Simulation summary

Lu2RhCuGe4 [Amm2], -2% uniaxial strain along [010]; r²SCAN; longest distance from Lu to its first shell of neighbours: 3.460 Å; mean transverse strain: 0.613 %
LuVPO [#51], (100)-plane biaxial strain: +2%; HSE; longest distance from Lu to its first shell of neighbours: 2.138 Å; strain normal to the (100) plane: -0.996 %
Lu$_2$Mo$_2$C$_3$ [#12], (001)-plane biaxial strain: +0.75%; r²SCAN; longest distance from Lu to its first shell of neighbours: 2.545 Å; strain normal to the (001) plane: -0.494 %
LuVO$_3$ [#62], P = 5 GPa; r²SCAN; longest distance from Lu to its first shell of neighbours: 2.621 Å; change in volume: -2.316 %
Lu$_3$AlO$_6$ [#36], (100)-plane biaxial strain: +1.2%; HSE; longest distance from Lu to its first shell of neighbours: 2.548 Å; strain normal to the (100) plane: -0.646 %
LiLu$_2$NbO$_6$ [#14], (010)-plane biaxial strain: -1.6%; HSE; longest distance from Lu to its first shell of neighbours: 2.725 Å; strain normal to the (010) plane: 0.992 %
LaLuCu2O5 [Cm], +2.4% uniaxial strain along [010]; r²SCAN; longest distance from Lu to its first shell of neighbours: 2.707 Å; mean transverse strain: -0.688 %
LuCu$_2$Si [#63]; r²SCAN; longest distance from Lu to its first shell of neighbours: 3.101 Å
LuAu$_3$As$_2$ [#12], P = 7.5 GPa; GGA-PBEsol; longest distance from Lu to its first shell of neighbours: 3.469 Å; change in volume: -7.024 %
YLuO$_3$ [#62], (100)-plane biaxial strain: +3%; r²SCAN; longest distance from Lu to its first shell of neighbours: 2.334 Å; strain normal to the (100) plane: -1.952 %
Lu$_6$Se$_5$ [#12], (001)-plane biaxial strain: +0.8%; r²SCAN; longest distance from Lu to its first shell of neighbours: 2.924 Å; strain normal to the (001) plane: -0.814 %